First-principles data

With r2SCAN+rVV10, we obtain for RbCdGeAs2 in P-1 a shear elastic modulus of 18.4 GPa, a Young's modulus of 45.6 GPa, a negative ratio of transverse to axial strain of 0.24, a mass per unit volume of 5.12 g/cc, an incompressibility K of 27.0 GPa and an A^U of 0.87. With r2SCAN meta-GGA, we obtain for VFe2Pt8 in C2/m a C11 of 356 GPa, a C12 of 200 GPa, a C13 of 148 GPa, a C22 of 315 GPa, a C23 of 191 GPa and a C33 of 367 GPa.